First-principles data

formula; space group; case; method; change in total supercell magnetisation on introducing a vacancy [μB]
hexagonal Th3MnSi5; No. 189; neutral Mn-site vacancy; r²SCAN; 3.92
orthorhombic Cs3Y4Cu6O4I13; No. 51; neutral Cu-site vacancy; PBEsol; 0.00
orthorhombic CuAsSe; No. 60; neutral Se-site vacancy; r²SCAN; 0.00
trigonal Na2AgTiCl6; No. 163; neutral Ag-site vacancy; r²SCAN; -1
trigonal In2Al(BO3)3; No. 165; neutral O-site vacancy; HSE06; 0.00
monoclinic ordered Ta1.25Nb0.75C; No. 11; neutral C-site vacancy; r²SCAN; 0.00
rhombohedral Na2Ti3Cl8; No. 166; neutral Ti-site vacancy; r2SCAN+U; 0.00
monoclinic Mg3VO4; No. 13; neutral vanadium-site vacancy; r2SCAN+U; 1
monoclinic Ni19FeO20; No. 15; neutral Ni-site vacancy; r2SCAN+U; 0.00
Hg5Cd5Te2S8; P21; neutral Cd vacancy; r²SCAN; 0.00
orthorhombic Zr5Pt2In4; No. 62; neutral Zr-site vacancy; r²SCAN; 0.00
Al5C3N; P63/mmc; neutral N vacancy; r²SCAN; 0.00